Computed values

| crystal | space group | case | experiment | theory | remark | result |
|---|---|---|---|---|---|---|
| RbCl3 | R-3m | - | - | TASK | doubtful | harmonic mean of the directional hole effective masses 2.456 mₑ |
| CsNpAgS3 | Cmcm | +3.6% biaxial strain in the (001) plane, other dimensions held | - | r²SCAN | - | largest on-site spin moment 3.188 μ_B |
| CuMnO2 | P-1 | +1% biaxial strain in the (001) plane | - | SCAN | - | calculated bandgap energy 1.04 eV |
| niobium(IV) oxide (NbO2) | Fmm2 | - | NbO2 (I41/a): band gap 0.88 eV | HSE06+D3(BJ) | - | calculated bandgap energy 0.00 eV |
| Be2HgZn2Se5 | R3m | - | - | PET-OMat-S (machine-learned potential) | - | volume 22.3 Å3/atom |
| Sn7Se5Te2 | R-3m | shear strain of +3.38% between the [0001] and [1-100] directions | - | MS-PBEl | - | calculated bandgap energy 0.00 eV |
| Sr2Ag2MnO2Se2 | I4/mmm | - | - | HSE | - | magnetization M 0.55 μB/atom |
| Pb5CdSe3Te3 | P3m1 | - | - | GGA-PBEsol | - | harmonic mean of the directional hole effective masses 0.168 mₑ |
| Cd2GeSe4 | Aem2 | - | - | MACE-MPA-0 (machine-learned potential) | - | formation energy -0.41 eV per atom |
| Ta2WS2Se4 | P3m1 | - | - | PET-OMat-S (machine-learned potential) | doubtful: it includes the strain energy of another functional's geometry | formation energy -0.76 eV per atom |
| TiMnCo4Sn2 | P4/nmm | - | - | AM05 | doubtful: it includes the strain energy of another functional's geometry | formation energy -0.27 eV per atom |
| dichromium boride (Cr2B) | I4/mcm | biaxial ε∥ = -2%, (001) plane | - | HSE | - | near-Fermi-level density of states (DOS, window half-width ≈ 0.2 eV) 0.398 states/eV per atom; strain-induced change in total energy 14.43 meV atom⁻¹; half-trace of the in-plane stress tensor (compression negative) -12.71 GPa |
| Co3RuAg6Cu6 | Pm | +0.5% uniaxial strain along [100] | - | PET-OMat-S (machine-learned potential) | - | strain-induced change in total energy 0.125 meV atom⁻¹; uniaxial tensile stress (negative in compression) 0.579 GPa |
| Sn2Zn2SeTe3 | Cmmm | - | - | PET-OMAD-S (machine-learned potential) | - | lowest zone-centre optic mode frequency (negative when imaginary) -69.12 cm⁻¹ |
| Pb2Cd2BeSe5 | Cm | - | - | MACE-MPA-0 (machine-learned potential) | without LO-TO splitting | maximum zone-center phonon frequency (no LO-TO splitting) 453 cm⁻¹ |
| MgTaOs2 | P4/mmm | - | - | WC | - | near-Fermi-level density of states (DOS, window half-width ≈ 0.2 eV) 0.646 states/eV per atom; Fermi-surface average of vF 4.462 10⁵ m/s |